Computed values

rutile tin dioxide, N-on-O substitution complexed with H in an interstitial position, charge 0, atom: Sn with 5 O at 2.06 to 2.08 Å and 1 N at 2.12 Å, 2.1 Å from the defect
functional: PBEsol ΔSCF on r2SCAN geometries
remark: such values missed their lab check, which had only other elements
Sn 3d core-electron binding energy shift (ΔCEBE) relative to the pristine lattice: -0.13 eV